Calculated properties

When an O atom (bonded to 3 Hf at 1.97 to 2.08 Å; 3.0 Å from the defect's centre; 0.6 Å into the amorphous HfO2 from the SiO2/HfO2 interface nearest the channel's upper face) at an O vacancy (charge +2; 1.6 Å into the amorphous HfO2 from the SiO2/HfO2 interface nearest the channel's upper face) in a stack of HfO2/SiO2 on Si(001) is calculated with HSE06 (remark: one small model of the interface; includes a wider rearrangement of the stack; atoms move off their sites; the defect has rebonded away from its first site), the IAO-derived net atomic charge q(O) in the ground state is -0.71 e.